| crystal | symmetry | system | functional | remark | theoretical energy band gap [eV] |
|---|---|---|---|---|---|
| V8Au | I4/mmm, No. 139 | - | r²SCAN+D3(BJ)-ATM | - | 0.0 |
| TiSiO4 | P-421m, No. 113 | (100) surface plane, 4.4 Å film | GW (G0W0@r²SCAN) | - | 6.6 |
| Mn2Fe3Ni2 | C2/m, No. 12 | (100) surface plane, 14.8 Å film | HSE06 hybrid DFT | not the ground state | 0.0 |
| Mg2Zn3Se2Te3 | R3m | (11-20) surface, 6.4 Å film | HISS+SOC | - | 2.9 |
| CdCN2 | R-3m, No. 166 | - | sX-LDA | - | 3.1 |
| Ag2SiSTe2 | Cmc21, No. 36 | - | HSE06 hybrid DFT | - | 1.4 |
| WReS2Se2 | Cm, No. 8 | - | DFT-LDA | - | 0.0 |
| MgPb2Sn2Se5 | Imm2, No. 44 | - | LAK | - | 0.5 |